According to r2SCAN, langasite-type La<sub>3</sub>Zn<sub>3</sub>Ge<sub>2</sub>SbO<sub>14</sub> has a density ρ of 5.83 g/cm3. According to r2SCAN, Ba<sub>2</sub>Pd<sub>4</sub>In<sub>3</sub>Sb [P-4m2, no. 115] has a density ρ of 7.84 g/cm3. At the r2SCAN+rVV10 level, C<sub>6</sub>H<sub>14</sub>N<sub>8</sub>O<sub>2</sub> [C2/c, no. 15] shows a density ρ of 1.48 g/cm3. At the r2SCAN level, Sr<sub>2</sub>Pt<sub>3</sub>CuGe<sub>4</sub> [P-4m2, no. 115] shows a density ρ of 9.51 g/cm3. According to r2SCAN, EuPd<sub>3</sub>B [Pm-3m, no. 221] (remark: elastically unstable) has a density ρ of 9.81 g/cm3. At the r2SCAN level, Sr2PtZn7 [P-4m2] shows a density ρ of 6.94 g/cm3. At the r2SCAN level, La<sub>8</sub>In<sub>2</sub>Sn [Immm, no. 71] shows a density ρ of 6.50 g/cm3. According to r2SCAN+U, BaLaNiRuO<sub>6</sub> [I-4, no. 82] has a density ρ of 7.02 g/cm3. At the r2SCAN+rVV10 level, Cu<sub>3</sub>(TeO<sub>3</sub>)<sub>2</sub>F<sub>2</sub> [C2/m, no. 12] shows a density ρ of 5.16 g/cm3. According to r2SCAN, Sc<sub>4</sub>FeIn [C2/c, no. 15] (remark: elastically unstable) has a density ρ of 4.35 g/cm3. According to r2SCAN, Sc<sub>3</sub>VO<sub>7</sub> [C222<sub>1</sub>, no. 20] has a density ρ of 4.12 g/cm3. According to r2SCAN+rVV10, C<sub>4</sub>H<sub>14</sub>Li<sub>2</sub>O<sub>12</sub>P<sub>4</sub> [C2/c, no. 15] has a density ρ of 1.94 g/cm3. At the r2SCAN level, U<sub>20</sub>Si<sub>16</sub>C<sub>3</sub> [P6/mmm, no. 191] shows a density ρ of 11.2 g/cm3. According to r2SCAN+U, Ni<sub>3</sub>Cr<sub>2</sub>Ti(PO<sub>4</sub>)<sub>6</sub> [R3, no. 146] has a density ρ of 3.56 g/cm3. According to r2SCAN+U, Ba<sub>5</sub>Gd<sub>8</sub>Co<sub>4</sub>O<sub>21</sub> [I4/m, no. 87] has a density ρ of 7.51 g/cm3. According to r2SCAN, MnNi<sub>3</sub>Ga<sub>2</sub> [P-3m1, no. 164] (remark: elastically unstable) has a density ρ of 8.55 g/cm3.